DFT results

Calculations on a Si atom (in Cl5Si2; bonded to 3 Cl and Si) of reacted Si2Cl6 (split into Cl5FSi2 (with F from the slab, on Hf) and Cl (on Hf)) on amorphous HfO$_2$ surface at a coverage of 6.7 F atoms per nm² (coverage 0.84 per nm²) with PBEsol ΔSCF on r2SCAN+rVV10 geometries (remark: not checked against measurements; one small patch, and a learned potential made the glass; the surface is metastable, as it has a lower form; other products may be lower) yield a ΔE$_B$(Si 2p3/2) relative to Si coordinated by 3 Cl and one Si in Si$_2$Cl$_6$ gas of -0.16 eV.

Calculations on a Si atom (in Cl2H3N2Si; bonded to N and 2 Cl, and to N of the surface) of the adsorbed product of the step N-SiCl3* + N2H4 → N-SiCl2(NHNH2)* + HCl (earlier: SiCl4 binds at N-H and loses Cl as HCl) on β-Si$_3$N$_4$ (0001) facet functionalized with NH$_2$ at 6.0/nm² and NH at 6.0/nm² (coverage 0.67 per nm²) with PBEsol ΔSCF on r2SCAN+rVV10 geometries (remark: not checked against measurements; the product may have lower forms) yield a silicon 2p3/2 core-electron binding energy shift (ΔCEBE) from Si bonded to 4 Cl in gaseous SiCl$_4$ of -3.46 eV.